Computed values

At the HSE06@PBE level, a (010) slab of CsRbAu2Se2 (about 11 Å thick (on the ordered crystal's own axes), with K for the outermost Rb) shows a calculated minimum vertical band gap of 2.392 eV.
At the LDA level, a freestanding sheet of lead bromide in R-3m (2 layers) shows a conduction band minimum below the vacuum level of 4.66 eV.
According to MACE-MPA-0 (machine-learned potential), a neutral Sn vacancy in SnPt2Se6 in P-3m1 (36-atom cell, from the pure elements) (remark: doubtful: it includes the strain energy of another functional's geometry) has a formation energy of 3.44 eV.
According to LDA, zinc oxide (remark: doubtful: it includes the strain energy of another functional's geometry) has a ΔEf of -1.62 eV atom⁻¹. Experimentally, it has a formation enthalpy of -351 kJ/mol (hexagonal, 298 K).
At the PET-OMat-S (machine-learned potential) level, neutral antisite Cd on the Al sublattice (next to 5 Al, 2 Cd and 2 Cu) in Cu3CdAl8 in Cmmm (24-atom cell, from the pure elements) shows a formation energy of 0.51 eV.
According to PBE+D3(BJ), MgZnSn2O6 in R3 (remark: doubtful: it includes the strain energy of another functional's geometry) has a ΔEf of -1.87 eV atom⁻¹.
At the PBE+U level, P incorporated on the Te sublattice (site 3 of 6) in Hg6ZnSeTe6 in R3m (16.7% P) (remark: doubtful) shows a cell spin magnetic moment of 0.001 Bohr magnetons and a max. atomic spin moment ms of 0.000 Bohr magnetons.
At the PBEsol level, GaAl5N3P3 in P1 shows a lattice constant a of 3.478 angstrom, a length of lattice vector b of 6.512 angstrom, a cell length c of 8.506 angstrom, a calculated density of 3.174 g cm⁻³, an average nearest-neighbor distance of 2.056 angstrom and an average distance between Ga and its 4 nearest neighbours of 2.151 angstrom.
At the r2SCAN+rVV10 level, the Ni3Ga4(0 0 1) surface in C2/m (9.1 Å film) shows a WF of 4.56 eV.
At the SevenNet-l3i5 (machine-learned potential) level, a neutral O interstitial in BaSr2Ti3O9 in P4/mmm (30-atom cell, from the pure elements) (remark: doubtful: the cell's symmetry or starting geometry may have kept it from a lower structure) shows a formation energy of 4.37 eV.
At the PBEsol+D3(BJ) level, SrAlGa3 in I-4m2 shows a DOS near EF (about ±0.4 eV) of 0.282 states/eV per atom.
At the PW91 level, the 1T-Li2MnO2(0001) surface (15.7 Å film) shows an ionization potential (IP) of 1.66 eV.
At the r2SCAN level, a neutral C interstitial in HfTaNbC3 in I4mm (30-atom cell) shows a DOS near EF (about ±0.4 eV) of 0.267 states/eV per atom.
According to r2SCAN+rVV10, a neutral Ge vacancy in GeSiN2O in Cm (30-atom cell) has a cell spin magnetic moment of 4 Bohr magnetons and a max. atomic spin moment ms of 0.755 Bohr magnetons.
According to PBEsol, Sb incorporated on the Pb sublattice in Sn2PbSi in P21/m (1 in 8) has a DOS near EF (about ±0.4 eV) of 0.172 states/eV per atom.
According to PET-MAD-S 1.6 (machine-learned potential), Te incorporated on the Sb sublattice in Ga4Al2As5Sb in Pm (1 in 4) has a ΔE_sub of -0.58 eV.
According to PBEsol, a (110) slab of iron platinum (about 11 Å thick ({100} on the underlying cubic axes), with Ni for the outermost Fe) has an average nearest-neighbor distance of 2.575 angstrom, a vertical height h between the lowest and highest atoms of 9.384 angstrom and a substituent–host NN distance in the slab of 2.525 angstrom.
At the PBEsol level, NaCoOTe in R3m (remark: without LO-TO splitting) shows a highest-frequency Γ mode without LO–TO splitting of 367 cm^-1.
At the PBE level, neutral antisite Ga on the Zn sublattice in spinel zinc gallate in Fd-3m (28-atom cell, from the pure elements) (remark: doubtful: it includes the strain energy of another functional's geometry) shows a formation energy of 1.02 eV.
At the PBEsol level, neutral antisite Sn on the Zr sublattice (next to 8 Zr) in Zr3Sn in Fm-3m (32-atom cell) shows a mean outward NN displacement Δr around the defect of -0.043 angstrom and a maximum host-atom displacement of 0.137 angstrom.
At the TPSS level, C incorporated on the N sublattice in RbWN2F in P4/mmm (25% C) shows a DOS near EF (about ±0.4 eV) of 0.309 states/eV per atom.
According to MACE-MPA-0 (machine-learned potential), the GeSiO4(1 0 0) surface in Cmmm (9.2 Å film) has a surface energy σ of 1.20 J/m².
According to r2SCAN, a neutral P vacancy in In2PSb in P3m1 (36-atom cell, from the pure elements) has a formation energy of 2.20 eV.
At the PBEsol level, NbW in Cmmm shows a lattice constant a of 3.205 angstrom, a length of lattice vector b of 4.516 angstrom, a cell length c of 4.541 angstrom, a calculated density of 13.98 g cm⁻³, an average nearest-neighbor distance of 2.769 angstrom and a minimum distance between any two atoms of 2.769 angstrom.